Relaxed structures from a DFT study of these cases:
- a 2-atom Mg cluster on α-cristobalite SiO2(101) with 2.4 OSiMe3 and 2.4 OH per nm²
- a single Mg adatom on α-cristobalite SiO2(101) with 2.4 OSiMe3 and 2.4 OH per nm²
- a 3-atom Mg cluster on α-cristobalite SiO2(101) with 2.4 OSiMe3 and 2.4 OH per nm²
- a 4-atom Mg cluster on α-cristobalite SiO2(101) with 2.4 OSiMe3 and 2.4 OH per nm²
- a 5-atom Mg cluster on α-cristobalite SiO2(101) with 2.4 OSiMe3 and 2.4 OH per nm²
- a 6-atom Mg cluster on α-cristobalite SiO2(101) with 2.4 OSiMe3 and 2.4 OH per nm²

They can include metastable forms and reference structures, such as a clean host or a free molecule. Learned potentials proposed many of the starting structures, and made any amorphous part.

A slab (C12H48Mg2O64Si36), relaxed in r2SCAN+rVV10 with the first 40 atoms held:
162
Lattice="12.8567 0 0 -2.0524 12.6918 0 0 0 30.6" pbc="T T F"
H 7.08 2.814 2
H 3.353 5.987 2
H -0.375 9.16 2
H 8.755 12.333 2
H 1.73 0.184 2.474
H 10.859 3.357 2.474
H 7.132 6.53 2.474
H 3.405 9.703 2.474
O 5.86 1.102 3.332
O 2.133 4.275 3.332
O 11.262 7.448 3.332
O 7.535 10.621 3.332
Si 6.589 2.542 3.355
Si 2.862 5.715 3.355
Si -0.866 8.888 3.355
Si 8.264 12.061 3.355
Si 2.254 0.294 3.843
O 9.266 0.518 3.774
Si 11.383 3.467 3.843
O 5.539 3.691 3.774
Si 7.656 6.64 3.843
O 1.812 6.864 3.774
Si 3.929 9.813 3.843
O 10.942 10.037 3.774
O 0 2.816 3.898
O 9.129 5.989 3.898
O 5.402 9.162 3.898
O 1.675 12.335 3.898
Si 5.232 0.017 4.345
O 2.383 1.84 4.29
Si 1.505 3.19 4.345
O 11.512 5.013 4.29
Si 10.634 6.363 4.345
O 7.785 8.186 4.29
Si 6.907 9.536 4.345
O 4.058 11.358 4.29
O 7.806 2.577 4.414
O 4.078 5.75 4.414
O 0.351 8.923 4.414
O 9.48 12.096 4.414
Si 9.103 1.722 4.834
Si 5.377 4.892 4.847
Si 1.648 8.068 4.84
O 10.411 2.671 4.867
O 6.681 5.846 4.866
O 2.956 9.016 4.866
Si 10.778 11.235 4.854
O -0.775 12.192 4.866
O 5.271 0.64 5.834
O 1.53 3.806 5.847
O 10.668 7.004 5.829
O 6.935 10.156 5.845
O 8.878 1.115 6.306
O 5.192 4.294 6.335
O 1.431 7.476 6.322
O 10.597 10.633 6.343
O 9.62 5.076 7.232
Si 4.844 0.202 7.327
O 0.496 1.901 7.305
Si 10.254 6.562 7.325
O 5.877 8.237 7.263
Si 6.512 9.721 7.343
O 2.129 11.42 7.255
Si 1.133 3.386 7.357
O 11.106 0.569 7.627
Si 9.61 1.158 7.739
O 7.389 3.77 7.742
O 3.642 6.92 7.658
Si 5.877 4.33 7.799
Si 2.149 7.52 7.765
O -0.093 10.099 7.797
Si -1.604 10.665 7.824
O 3.742 1.232 7.898
O 9.146 7.573 7.921
O 5.407 10.735 7.948
O 0.031 4.397 7.972
O 6.132 0.26 8.295
Si 12.555 0.882 8.274
O 9.715 2.671 8.304
O 2.424 3.447 8.324
Si 8.893 4.061 8.263
O 11.548 6.618 8.284
Si 5.107 7.228 8.268
O 2.241 9.028 8.345
O 7.782 9.77 8.334
Si 1.411 10.417 8.309
O 5.932 5.843 8.381
O -1.54 12.185 8.39
O 8.745 0.247 8.74
O 5.011 3.4 8.787
O 1.291 6.606 8.771
O 10.358 9.755 8.811
Si 5.325 12.082 8.847
Si 3.648 2.531 8.857
Si -0.076 5.748 8.862
Si 9.005 8.869 8.887
O 12.437 1.465 9.789
O 8.949 4.638 9.775
O 5.038 7.828 9.775
O 1.472 11.012 9.816
H 12.06 2.342 9.915
H 4.628 8.69 9.904
H 8.392 5.387 10.008
H 1.031 11.846 10.012
O 3.4 2.038 10.366
O -0.306 5.387 10.409
O 8.732 8.393 10.39
O 5.129 11.728 10.4
H 7.647 2.176 10.63
H -0.059 8.493 10.593
H 5.954 1.78 10.931
H 11.093 8.134 10.884
H 3.846 5.037 11.127
H 6.766 6.082 11.089
H 9.854 0.39 11.283
C -0.766 8.071 11.314
H 6.37 9.896 11.272
C 6.958 1.73 11.352
H 0.938 3.672 11.38
H 2.169 6.821 11.648
H 5.238 4.095 11.66
Si -0.25 6.347 11.778
Si 7.998 8.1 11.848
Si 5.415 12.673 11.75
Si 3.196 2.746 11.863
C 4.191 4.32 11.876
C 7.43 6.327 11.925
Mg -1.68 11.843 11.891
H 0.864 2.04 12.046
H 8.236 5.594 11.987
C 9.291 0.013 12.14
C 1.377 3.003 12.12
C 6.519 9.201 12.097
H 6.986 2.357 12.248
H 5.61 8.607 12.198
H -0.741 8.721 12.194
C 1.486 6.491 12.434
H 7.646 11.729 12.409
H 10.467 5.431 12.602
H 4.148 4.815 12.848
H 6.825 6.207 12.829
H 3.359 11.841 12.817
H 1.875 5.569 12.86
H 3.345 0.584 13.049
H 9.474 0.692 12.978
C 11.483 5.5 12.994
H 6.643 9.785 13.01
H 1.177 3.408 13.115
C 4.407 11.914 13.114
H 4.879 1.454 13.165
C 3.797 1.572 13.17
H 11.834 4.48 13.17
H 1.5 7.255 13.218
H 10.089 7.797 13.181
C 9.211 8.437 13.216
H 9.55 9.478 13.197
H 4.757 10.906 13.337
H 11.447 6.012 13.958
H 4.457 12.501 14.034
H 3.505 1.945 14.156
H 8.713 8.272 14.176
Mg 12.377 0.426 14.93

A slab (C12H48Mg2O64Si36), relaxed in r2SCAN+rVV10 with the first 40 atoms held:
162
Lattice="12.8567 0 0 -2.0524 12.6918 0 0 0 30.6" pbc="T T F"
H 7.08 2.814 2
H 3.353 5.987 2
H -0.375 9.16 2
H 8.755 12.333 2
H 1.73 0.184 2.474
H 10.859 3.357 2.474
H 7.132 6.53 2.474
H 3.405 9.703 2.474
O 5.86 1.102 3.332
O 2.133 4.275 3.332
O 11.262 7.448 3.332
O 7.535 10.621 3.332
Si 6.589 2.542 3.355
Si 2.862 5.715 3.355
Si -0.866 8.888 3.355
Si 8.264 12.061 3.355
Si 2.254 0.294 3.843
O 9.266 0.518 3.774
Si 11.383 3.467 3.843
O 5.539 3.691 3.774
Si 7.656 6.64 3.843
O 1.812 6.864 3.774
Si 3.929 9.813 3.843
O 10.942 10.037 3.774
O 0 2.816 3.898
O 9.129 5.989 3.898
O 5.402 9.162 3.898
O 1.675 12.335 3.898
Si 5.232 0.017 4.345
O 2.383 1.84 4.29
Si 1.505 3.19 4.345
O 11.512 5.013 4.29
Si 10.634 6.363 4.345
O 7.785 8.186 4.29
Si 6.907 9.536 4.345
O 4.058 11.358 4.29
O 7.806 2.577 4.414
O 4.078 5.75 4.414
O 0.351 8.923 4.414
O 9.48 12.096 4.414
Si 9.103 1.722 4.837
Si 5.376 4.891 4.847
Si 1.648 8.069 4.84
O 10.41 2.671 4.867
O 6.681 5.845 4.867
O 2.957 9.016 4.866
Si 10.778 11.235 4.855
O -0.774 12.191 4.866
O 5.283 0.635 5.836
O 10.676 7.001 5.828
O 6.939 10.153 5.845
O 1.519 3.802 5.851
O 8.882 1.122 6.313
O 5.18 4.295 6.335
O 1.431 7.487 6.326
O 10.589 10.641 6.346
O 9.626 5.068 7.229
O 2.137 11.408 7.248
Si 4.853 0.189 7.325
O 0.503 1.886 7.314
Si 10.26 6.553 7.321
O 5.894 8.226 7.266
Si 6.521 9.713 7.342
Si 1.133 3.373 7.363
O 11.104 0.58 7.645
O 7.383 3.77 7.718
O 3.644 6.941 7.66
Si 9.606 1.161 7.752
Si 5.871 4.325 7.796
Si 2.146 7.525 7.77
O -0.1 10.102 7.78
Si -1.612 10.669 7.827
O 3.745 1.217 7.891
O 9.147 7.564 7.906
O 5.409 10.721 7.944
O 0.03 4.373 8
O 6.129 0.239 8.311
Si 12.556 0.881 8.297
O 9.692 2.67 8.333
O 2.433 3.438 8.318
Si 8.879 4.064 8.259
O 11.552 6.605 8.281
Si 5.112 7.227 8.272
O 7.79 9.765 8.335
Si 1.398 10.422 8.304
O 5.923 5.834 8.386
O 2.215 9.027 8.376
O -1.546 12.18 8.409
O 8.742 0.237 8.743
Si 3.653 2.517 8.848
O 5.017 3.383 8.784
O 1.298 6.587 8.76
O 10.362 9.743 8.81
Si -0.073 5.739 8.868
Si 9.011 8.856 8.877
Si 5.329 12.062 8.851
O 12.444 1.477 9.802
O 8.903 4.664 9.765
O 5.048 7.828 9.778
O 1.427 11.056 9.798
H 12.065 2.353 9.918
H 8.434 5.486 9.939
H 4.657 8.698 9.908
H 1.071 11.941 9.926
O 3.403 2.008 10.352
O -0.302 5.424 10.428
O 8.733 8.345 10.368
H 0.048 8.521 10.422
O 5.146 11.685 10.402
H 7.688 2.134 10.692
H 11.212 8.227 10.821
H 5.992 1.727 10.964
H 3.939 4.958 11.219
C -0.628 8.165 11.204
H 9.897 0.295 11.321
C 6.992 1.67 11.397
H 0.967 3.677 11.39
H 6.394 9.859 11.368
H 6.934 6.032 11.486
H 2.3 6.816 11.477
Si -0.135 6.453 11.739
H 5.285 3.956 11.763
Si 5.443 12.606 11.765
Si 3.192 2.672 11.865
Si 8.127 8.151 11.896
H 0.837 2.027 11.997
C 4.24 4.21 11.956
H -0.54 8.867 12.039
C 1.378 2.97 12.112
H 8.574 5.669 12.07
H 5.691 8.442 12.142
C 6.553 9.11 12.143
C 7.73 6.352 12.168
C 7.264 12.609 12.167
H 7.007 2.278 12.306
C 1.636 6.541 12.3
H 7.653 11.625 12.432
H 1.992 5.607 12.73
H 10.604 5.695 12.778
H 9.715 9.782 12.847
H 3.38 11.749 12.798
H 3.308 0.437 12.904
H 4.184 4.679 12.941
H 9.502 0.585 13.014
H 4.828 1.302 13.147
C 3.746 1.416 13.118
H 1.179 3.352 13.117
C 11.651 5.735 13.079
H 1.724 7.317 13.066
H 10.292 8.143 13.146
C 9.401 8.767 13.108
H 6.582 9.624 13.106
C 4.421 11.834 13.114
H 7.332 6.235 13.181
H 11.97 4.714 13.299
H 4.776 10.829 13.343
H 11.719 6.314 14.003
H 4.448 12.42 14.036
H 3.412 1.71 14.117
H 8.969 8.801 14.111
Mg 10.797 12.525 14.518
Mg 0.556 10.287 14.753

A slab (C12H48Mg2O64Si36), relaxed in r2SCAN+rVV10 with the first 40 atoms held:
162
Lattice="12.8567 0 0 -2.0524 12.6918 0 0 0 30.6" pbc="T T F"
H 7.08 2.814 2
H 3.353 5.987 2
H -0.375 9.16 2
H 8.755 12.333 2
H 1.73 0.184 2.474
H 10.859 3.357 2.474
H 7.132 6.53 2.474
H 3.405 9.703 2.474
O 5.86 1.102 3.332
O 2.133 4.275 3.332
O 11.262 7.448 3.332
O 7.535 10.621 3.332
Si 6.589 2.542 3.355
Si 2.862 5.715 3.355
Si -0.866 8.888 3.355
Si 8.264 12.061 3.355
Si 2.254 0.294 3.843
O 9.266 0.518 3.774
Si 11.383 3.467 3.843
O 5.539 3.691 3.774
Si 7.656 6.64 3.843
O 1.812 6.864 3.774
Si 3.929 9.813 3.843
O 10.942 10.037 3.774
O 0 2.816 3.898
O 9.129 5.989 3.898
O 5.402 9.162 3.898
O 1.675 12.335 3.898
Si 5.232 0.017 4.345
O 2.383 1.84 4.29
Si 1.505 3.19 4.345
O 11.512 5.013 4.29
Si 10.634 6.363 4.345
O 7.785 8.186 4.29
Si 6.907 9.536 4.345
O 4.058 11.358 4.29
O 7.806 2.577 4.414
O 4.078 5.75 4.414
O 0.351 8.923 4.414
O 9.48 12.096 4.414
Si 9.103 1.722 4.835
Si 5.377 4.892 4.847
Si 1.648 8.068 4.84
O 10.41 2.671 4.867
O 6.681 5.846 4.866
O 2.957 9.016 4.866
Si 10.778 11.235 4.854
O -0.774 12.191 4.866
O 5.271 0.637 5.836
O 1.532 3.806 5.847
O 10.667 7.005 5.828
O 6.936 10.155 5.845
O 8.881 1.116 6.308
O 5.187 4.294 6.334
O 1.431 7.48 6.324
O 10.594 10.636 6.345
O 9.625 5.068 7.223
Si 4.851 0.191 7.328
O 0.511 1.884 7.293
Si 10.258 6.554 7.323
O 5.888 8.227 7.261
Si 6.518 9.713 7.342
O 2.139 11.407 7.256
Si 1.139 3.372 7.354
O 11.111 0.575 7.629
Si 9.612 1.156 7.742
O 7.389 3.769 7.727
O 3.645 6.928 7.658
Si 5.877 4.324 7.795
Si 2.147 7.516 7.769
O -0.095 10.1 7.791
Si -1.607 10.665 7.826
O 3.745 1.213 7.909
O 9.151 7.56 7.93
O 0.032 4.373 7.977
O 5.41 10.722 7.951
O 6.139 0.248 8.296
Si 12.562 0.883 8.276
O 9.706 2.667 8.314
O 2.432 3.434 8.319
Si 8.891 4.059 8.256
O 11.557 6.603 8.276
Si 5.111 7.224 8.268
O 7.79 9.762 8.33
Si 1.407 10.415 8.31
O 5.927 5.835 8.384
O 2.224 9.02 8.367
O -1.544 12.181 8.401
O 8.752 0.235 8.738
O 5.018 3.385 8.781
O 1.297 6.585 8.763
O 10.362 9.747 8.812
Si 5.332 12.07 8.848
Si 3.654 2.52 8.858
Si -0.072 5.73 8.858
Si 9.009 8.86 8.889
O 12.454 1.488 9.781
O 8.937 4.649 9.764
O 5.046 7.827 9.773
O 1.451 11.029 9.812
H 12.077 2.366 9.898
H 4.645 8.692 9.903
H 8.415 5.431 9.97
H 1.089 11.908 9.965
O 3.408 2.032 10.369
O -0.304 5.378 10.408
O 8.728 8.386 10.392
O 5.139 11.713 10.401
H -0.077 8.486 10.509
H 7.676 2.154 10.637
H 5.978 1.769 10.929
H 11.087 8.116 10.857
H 3.877 5.034 11.102
H 6.787 6.059 11.164
H 9.867 0.355 11.315
C -0.759 8.075 11.259
H 6.369 9.882 11.308
C 6.981 1.712 11.356
H 0.956 3.678 11.396
H 5.264 4.088 11.645
H 2.196 6.85 11.566
Si -0.219 6.367 11.756
Si 5.422 12.652 11.757
Si 3.216 2.752 11.863
C 4.218 4.322 11.858
Si 8.017 8.097 11.863
H 8.301 5.594 11.991
C 7.483 6.316 11.969
Mg -1.582 11.776 11.996
H 0.882 2.05 12.072
C 1.4 3.012 12.137
H -0.715 8.743 12.126
C 6.516 9.167 12.116
H 5.616 8.554 12.186
C 7.242 12.664 12.164
H 7.007 2.341 12.251
C 1.529 6.528 12.37
H 7.639 11.681 12.419
H 10.515 5.483 12.663
H 4.178 4.827 12.826
H 1.93 5.611 12.798
H 3.345 11.826 12.781
H 6.925 6.192 12.901
H 3.392 0.588 13.037
H 9.482 0.637 13.012
C 11.544 5.555 13.021
H 6.614 9.728 13.047
H 1.212 3.423 13.131
H 1.556 7.3 13.146
C 4.387 11.893 13.101
H 4.912 1.48 13.173
C 3.829 1.583 13.169
H 11.896 4.539 13.215
H 10.131 7.847 13.172
C 9.243 8.474 13.209
H 9.567 9.52 13.167
H 4.725 10.881 13.326
H 11.541 6.096 13.97
H 4.418 12.473 14.026
H 3.521 1.941 14.155
H 8.763 8.319 14.18
Mg 0.289 10.464 14.583

A slab (C12H48Mg2O64Si36), relaxed in r2SCAN+rVV10 with the first 40 atoms held:
162
Lattice="12.8567 0 0 -2.0524 12.6918 0 0 0 30.6" pbc="T T F"
H 7.08 2.814 2
H 3.353 5.987 2
H -0.375 9.16 2
H 8.755 12.333 2
H 1.73 0.184 2.474
H 10.859 3.357 2.474
H 7.132 6.53 2.474
H 3.405 9.703 2.474
O 5.86 1.102 3.332
O 2.133 4.275 3.332
O 11.262 7.448 3.332
O 7.535 10.621 3.332
Si 6.589 2.542 3.355
Si 2.862 5.715 3.355
Si -0.866 8.888 3.355
Si 8.264 12.061 3.355
Si 2.254 0.294 3.843
O 9.266 0.518 3.774
Si 11.383 3.467 3.843
O 5.539 3.691 3.774
Si 7.656 6.64 3.843
O 1.812 6.864 3.774
Si 3.929 9.813 3.843
O 10.942 10.037 3.774
O 0 2.816 3.898
O 9.129 5.989 3.898
O 5.402 9.162 3.898
O 1.675 12.335 3.898
Si 5.232 0.017 4.345
O 2.383 1.84 4.29
Si 1.505 3.19 4.345
O 11.512 5.013 4.29
Si 10.634 6.363 4.345
O 7.785 8.186 4.29
Si 6.907 9.536 4.345
O 4.058 11.358 4.29
O 7.806 2.577 4.414
O 4.078 5.75 4.414
O 0.351 8.923 4.414
O 9.48 12.096 4.414
Si 9.104 1.722 4.835
Si 5.377 4.892 4.847
Si 1.649 8.068 4.84
O 10.411 2.671 4.867
O 6.681 5.846 4.866
O 2.957 9.016 4.866
Si 10.779 11.235 4.854
O -0.774 12.192 4.866
O 5.27 0.64 5.835
O 1.526 3.805 5.849
O 10.666 7.006 5.828
O 6.938 10.156 5.844
O 8.881 1.115 6.307
O 5.189 4.293 6.333
O 1.432 7.475 6.321
O 10.598 10.635 6.344
O 9.635 5.067 7.229
Si 4.849 0.193 7.327
O 0.507 1.893 7.309
Si 10.262 6.556 7.325
O 5.89 8.227 7.258
Si 6.519 9.713 7.34
O 2.136 11.411 7.252
Si 1.14 3.379 7.361
O 11.111 0.573 7.629
O 3.65 6.922 7.649
Si 9.612 1.154 7.742
O 7.396 3.771 7.72
Si 5.883 4.325 7.792
Si 2.155 7.516 7.762
O -0.09 10.098 7.794
Si -1.602 10.662 7.825
O 3.747 1.218 7.908
O 9.152 7.559 7.932
O 5.411 10.722 7.948
O 0.038 4.382 7.99
O 6.14 0.249 8.291
Si 12.56 0.88 8.279
O 9.708 2.664 8.315
O 2.438 3.44 8.318
Si 8.895 4.059 8.258
O 11.563 6.614 8.272
Si 5.114 7.223 8.263
O 2.24 9.022 8.349
O 7.791 9.763 8.328
Si 1.414 10.412 8.307
O 5.934 5.835 8.381
O -1.542 12.18 8.396
O 8.752 0.234 8.738
O 5.027 3.386 8.779
O 1.304 6.594 8.765
O 10.363 9.747 8.81
Si 5.331 12.07 8.844
Si 3.66 2.525 8.856
Si -0.067 5.744 8.863
Si 9.01 8.862 8.888
O 12.444 1.466 9.793
O 8.935 4.642 9.768
O 5.043 7.825 9.768
O 1.475 11.011 9.812
H 12.07 2.345 9.915
H 4.641 8.69 9.896
H 8.414 5.423 9.975
H 1.038 11.848 10.005
O 3.418 2.044 10.37
O -0.304 5.41 10.416
O 8.729 8.395 10.393
O 5.132 11.709 10.396
H -0.068 8.516 10.518
H 7.675 2.152 10.642
H 5.974 1.773 10.925
H 11.101 8.157 10.889
H 3.912 5.047 11.093
H 6.81 6.057 11.185
H 9.855 0.341 11.32
C -0.741 8.109 11.278
H 6.363 9.884 11.313
C 6.974 1.71 11.356
H 0.985 3.727 11.36
H 2.213 6.857 11.544
H 5.289 4.093 11.645
Si -0.204 6.398 11.763
Si 5.406 12.646 11.753
Si 3.228 2.774 11.858
C 4.244 4.334 11.853
Si 8.024 8.108 11.867
Mg -1.653 11.905 11.932
H 0.886 2.104 12.044
H 8.337 5.609 11.997
C 7.511 6.322 11.982
C 1.414 3.061 12.109
H -0.682 8.781 12.139
C 6.509 9.16 12.114
H 5.615 8.537 12.165
C 7.224 12.657 12.168
H 7 2.334 12.254
C 1.552 6.554 12.36
H 7.618 11.677 12.438
H 10.538 5.512 12.686
H 4.204 4.843 12.819
H 1.951 5.642 12.799
H 3.326 11.833 12.782
H 6.963 6.192 12.92
H 9.456 0.639 13.012
C 11.569 5.585 13.037
H 3.353 0.624 13.069
H 1.216 3.479 13.098
H 1.595 7.339 13.121
H 6.59 9.71 13.054
C 4.37 11.889 13.096
H 4.895 1.48 13.181
C 3.814 1.609 13.18
H 11.921 4.57 13.232
H 10.142 7.898 13.175
C 9.245 8.512 13.209
H 9.554 9.562 13.163
H 4.702 10.874 13.314
H 11.57 6.127 13.985
H 4.413 12.466 14.023
H 3.522 1.996 14.16
H 8.766 8.354 14.18
Mg 12.339 0.626 14.899

A slab (C12H48Mg2O64Si36), relaxed in PBEsol with the first 40 atoms held:
162
Lattice="12.8567 0 0 -2.0524 12.6918 0 0 0 30.6" pbc="T T F"
H 7.08 2.814 2
H 3.353 5.987 2
H -0.375 9.16 2
H 8.755 12.333 2
H 1.73 0.184 2.474
H 10.859 3.357 2.474
H 7.132 6.53 2.474
H 3.405 9.703 2.474
O 5.86 1.102 3.332
O 2.133 4.275 3.332
O 11.262 7.448 3.332
O 7.535 10.621 3.332
Si 6.589 2.542 3.355
Si 2.862 5.715 3.355
Si -0.866 8.888 3.355
Si 8.264 12.061 3.355
Si 2.254 0.294 3.843
O 9.266 0.518 3.774
Si 11.383 3.467 3.843
O 5.539 3.691 3.774
Si 7.656 6.64 3.843
O 1.812 6.864 3.774
Si 3.929 9.813 3.843
O 10.942 10.037 3.774
O 0 2.816 3.898
O 9.129 5.989 3.898
O 5.402 9.162 3.898
O 1.675 12.335 3.898
Si 5.232 0.017 4.345
O 2.383 1.84 4.29
Si 1.505 3.19 4.345
O 11.512 5.013 4.29
Si 10.634 6.363 4.345
O 7.785 8.186 4.29
Si 6.907 9.536 4.345
O 4.058 11.358 4.29
O 7.806 2.577 4.414
O 4.078 5.75 4.414
O 0.351 8.923 4.414
O 9.48 12.096 4.414
Si 9.105 1.72 4.85
Si 1.65 8.069 4.848
O 10.417 2.671 4.883
Si 5.378 4.89 4.861
O 6.688 5.845 4.882
O 2.964 9.016 4.882
Si 10.78 11.234 4.866
O -0.768 12.192 4.881
O 5.297 0.632 5.849
O 10.687 6.986 5.844
O 1.51 3.794 5.866
O 6.953 10.148 5.856
O 8.87 1.129 6.337
O 1.408 7.495 6.34
O 5.173 4.3 6.358
O 10.584 10.645 6.366
O 2.159 11.388 7.246
Si 4.876 0.173 7.346
O 0.514 1.869 7.346
O 9.659 5.038 7.268
Si 10.288 6.531 7.347
O 5.932 8.196 7.277
Si 1.143 3.362 7.391
Si 6.55 9.692 7.361
O 3.652 6.949 7.616
O 11.102 0.578 7.652
O 7.386 3.783 7.732
Si 9.598 1.155 7.783
Si 5.867 4.328 7.827
Si 2.151 7.529 7.777
O -0.089 10.106 7.785
Si -1.606 10.668 7.85
O 3.762 1.192 7.932
O 9.161 7.535 7.939
O 5.423 10.689 7.971
O 0.043 4.354 8.064
Si 12.545 0.878 8.335
O 2.458 3.431 8.336
Si 8.877 4.064 8.31
O 11.58 6.6 8.319
Si 5.101 7.232 8.287
Si 1.408 10.427 8.326
O 6.147 0.212 8.351
O 9.677 2.656 8.403
O 5.897 5.831 8.449
O 2.223 9.024 8.416
O 7.82 9.752 8.362
O -1.555 12.172 8.464
O 8.758 0.213 8.789
O 5.037 3.366 8.831
O 1.336 6.574 8.787
O 10.394 9.72 8.845
Si 3.666 2.5 8.892
Si -0.044 5.735 8.924
Si 9.038 8.831 8.914
Si 5.347 12.025 8.898
O 12.408 1.472 9.846
O 8.881 4.662 9.823
O 4.973 7.859 9.784
O 1.439 11.073 9.821
H 12.017 2.358 9.932
H 4.604 8.756 9.859
H 1.123 11.989 9.916
H 8.497 5.543 9.964
O 3.399 1.986 10.396
O 8.773 8.317 10.411
O 5.169 11.609 10.447
O -0.254 5.453 10.504
H 0.256 8.595 10.497
H 11.402 8.31 10.905
H 7.709 2.061 10.963
H 5.994 1.619 11.156
H 2.495 6.731 11.345
C -0.425 8.227 11.281
H 9.926 0.098 11.47
H 1.005 3.699 11.516
C 6.992 1.536 11.615
H 4.11 4.757 11.658
H 6.417 9.77 11.662
Si 0.055 6.503 11.791
H 5.832 8.121 11.947
Si 5.446 12.455 11.875
H 0.724 2.006 11.983
Si 3.139 2.479 11.975
H 7.36 5.871 11.953
Si 8.297 8.168 12
H 9.132 5.789 12.127
H -0.316 8.916 12.138
C 1.342 2.895 12.189
H 5.328 3.596 12.239
C 1.866 6.518 12.223
C 6.59 8.857 12.249
C 4.278 3.91 12.341
C 7.262 12.426 12.311
C 8.234 6.352 12.422
H 6.976 2.073 12.578
H 7.62 11.426 12.595
H 3 0.12 12.731
H 2.198 5.571 12.672
H 9.707 10.095 12.692
H 3.376 11.478 12.838
H 2.042 7.32 12.962
H 4.61 0.797 13.096
C 3.535 1.024 13.07
H 10.86 5.932 13.111
H 10.49 8.56 13.142
C 9.521 9.078 13.077
H 9.494 0.408 13.166
H 1.149 3.211 13.229
C 4.42 11.592 13.17
C -0.909 5.872 13.254
H 6.444 9.095 13.315
H 4.13 4.277 13.37
H 4.816 10.585 13.368
H -0.65 4.822 13.462
H 8.112 6.238 13.511
H 3.205 1.232 14.102
H -0.651 6.467 14.147
H 9.118 9.176 14.099
H 4.419 12.15 14.121
Mg 10.812 12.44 14.707
Mg 0.541 10.224 14.789

A slab (C12H48Mg2O64Si36), relaxed in rev-vdW-DF2 with the first 40 atoms held:
162
Lattice="12.8567 0 0 -2.0524 12.6918 0 0 0 30.6" pbc="T T F"
H 7.08 2.814 2
H 3.353 5.987 2
H -0.375 9.16 2
H 8.755 12.333 2
H 1.73 0.184 2.474
H 10.859 3.357 2.474
H 7.132 6.53 2.474
H 3.405 9.703 2.474
O 5.86 1.102 3.332
O 2.133 4.275 3.332
O 11.262 7.448 3.332
O 7.535 10.621 3.332
Si 6.589 2.542 3.355
Si 2.862 5.715 3.355
Si -0.866 8.888 3.355
Si 8.264 12.061 3.355
Si 2.254 0.294 3.843
O 9.266 0.518 3.774
Si 11.383 3.467 3.843
O 5.539 3.691 3.774
Si 7.656 6.64 3.843
O 1.812 6.864 3.774
Si 3.929 9.813 3.843
O 10.942 10.037 3.774
O 0 2.816 3.898
O 9.129 5.989 3.898
O 5.402 9.162 3.898
O 1.675 12.335 3.898
Si 5.232 0.017 4.345
O 2.383 1.84 4.29
Si 1.505 3.19 4.345
O 11.512 5.013 4.29
Si 10.634 6.363 4.345
O 7.785 8.186 4.29
Si 6.907 9.536 4.345
O 4.058 11.358 4.29
O 7.806 2.577 4.414
O 4.078 5.75 4.414
O 0.351 8.923 4.414
O 9.48 12.096 4.414
Si 9.104 1.718 4.854
O 10.419 2.671 4.893
Si 5.378 4.888 4.866
O 6.689 5.846 4.893
Si 1.649 8.066 4.856
O 2.966 9.016 4.893
Si 10.779 11.23 4.875
O -0.766 12.191 4.892
O 5.289 0.639 5.848
O 10.68 7.009 5.838
O 1.512 3.807 5.865
O 6.942 10.159 5.857
O 8.866 1.106 6.333
O 1.406 7.474 6.345
O 5.17 4.278 6.358
O 10.581 10.625 6.373
O 9.61 5.066 7.242
Si 4.83 0.199 7.341
O 0.482 1.886 7.34
Si 10.241 6.563 7.336
O 5.872 8.224 7.276
O 2.111 11.408 7.26
Si 1.107 3.385 7.386
Si 6.497 9.722 7.359
O 11.098 0.529 7.666
O 3.636 6.891 7.654
Si 9.601 1.143 7.779
O 7.384 3.728 7.751
Si 5.872 4.311 7.828
Si 2.142 7.511 7.79
O -0.104 10.055 7.826
O 3.707 1.239 7.882
O 9.108 7.581 7.902
Si -1.615 10.652 7.866
O 5.366 10.738 7.943
O -0.011 4.389 8.021
Si 12.547 0.867 8.334
Si 8.885 4.053 8.294
O 11.522 6.636 8.33
Si 5.098 7.214 8.292
Si 1.401 10.413 8.342
O 6.092 0.261 8.362
O 9.724 2.662 8.359
O 2.404 3.468 8.365
O 5.943 5.831 8.418
O 2.25 9.022 8.399
O 7.752 9.786 8.388
O -1.524 12.172 8.45
O 8.723 0.243 8.793
O 5.003 3.388 8.839
O 1.287 6.594 8.807
Si 3.625 2.521 8.881
Si -0.101 5.752 8.916
Si 8.977 8.853 8.916
O 10.337 9.747 8.867
Si 5.299 12.065 8.89
O 8.912 4.647 9.814
O 4.987 7.815 9.806
O 12.411 1.456 9.852
H 4.551 8.677 9.918
O 1.444 11.041 9.851
H 11.986 2.324 9.959
H 8.463 5.493 9.979
H 1.092 11.938 9.982
O 3.38 1.976 10.384
O 8.7 8.3 10.403
O 5.124 11.66 10.447
O -0.32 5.44 10.49
H 0.097 8.58 10.496
H 7.789 2.142 10.84
H 11.243 8.277 10.871
H 6.064 1.743 11.019
H 9.944 0.155 11.348
H 3.981 4.923 11.335
C -0.594 8.213 11.269
H 0.953 3.679 11.436
C 7.05 1.657 11.499
H 2.354 6.777 11.454
H 6.314 9.788 11.474
H 7.033 5.923 11.686
Si -0.099 6.491 11.798
Si 5.464 12.566 11.83
Si 3.169 2.624 11.922
H 5.305 3.875 11.892
Si 8.131 8.133 11.967
H 0.787 2.019 12.05
C 4.253 4.145 12.066
H 5.663 8.274 12.133
H -0.513 8.91 12.12
C 1.352 2.958 12.163
H 8.738 5.672 12.167
C 6.491 8.993 12.211
C 7.298 12.511 12.214
C 7.856 6.312 12.31
C 1.697 6.57 12.314
H 7.028 2.232 12.44
H 7.65 11.512 12.506
H 2.044 5.652 12.804
H 9.676 9.896 12.807
H 3.253 0.337 12.891
H 10.659 5.745 12.928
H 3.392 11.684 12.864
H 9.569 0.506 13.049
H 1.817 7.4 13.032
H 4.178 4.592 13.07
C 9.394 8.881 13.135
H 4.778 1.2 13.208
C 3.689 1.317 13.152
H 1.163 3.346 13.177
C 11.725 5.793 13.191
H 10.313 8.286 13.212
H 6.466 9.442 13.216
C 4.437 11.792 13.188
H 12.054 4.771 13.434
H 7.534 6.203 13.36
H 4.808 10.791 13.441
H -1.03 6.406 14.1
H 8.956 8.964 14.144
H 4.45 12.4 14.106
H 3.323 1.582 14.158
Mg 10.768 12.528 14.682
Mg 0.585 10.242 14.872
